crystal	symmetry	case	theory	calculated direct band gap [eV]
Li5CuO4	C2/m	(100) surface, 6.7 Å film	DFT-PBEsol	0.807
InTaOBr4	C2, #5	2D sheet, 4L	TASK	1.883
Al5P3Sb2	Imm2, #44	(100) surface, 8.1 Å thick film	HISS	2.091
SnZrO3	R-3, #148	-	LDA (VWN)	2.841
CdZn3Se2Te2	R3m, #160	-	hybrid DFT (HSE06)	1.461
Ba2CdP2	Cmc21, #36	(110) surface, 12.9 Å thick film	hybrid DFT (HSE06)	1.277
GaAlSb2	Pmn21, #31	(100) surface, 4.3 Å thick film	evGW0@r²SCAN	2.950
SnGe4S2Se3	R3m	(11-20) surface, 3.9 Å film	DFT-PBEsol	1.035
Ca2ZnO3	Cmc21, #36	(100) surface, 11.2 Å thick film	HSE12s	3.431
CdInAsS	R3m, #160	(11-20) surface, 10.6 Å thick film	hybrid DFT (HSE06)	1.755
Cs2TlVSe4	I-42m, #121	-	r²SCAN+SOC	1.854
ScIn4N5	Cm, #8	-	HISS	2.071